HSE06 gives Cr on Si's site in 4H-SiC in P63mc (4H polytype, charge -1, spin 3/2, on the quasi-cubic site of Si, about Cs symmetry, nucleus: C with 3 Si at 1.82 to 1.85 Å and 1 Cr at 2.03 Å, 2.03 Å from the atom with the most spin) a smallest-magnitude principal value of the ¹³C hyperfine tensor of -7.27 MHz, a ¹³C hyperfine principal value A_2 (intermediate in magnitude) of -11.4 MHz, a largest-magnitude principal value of the ¹³C hyperfine tensor of -11.6 MHz and a core polarisation term of the ¹³C isotropic HFCC of 1.07 MHz.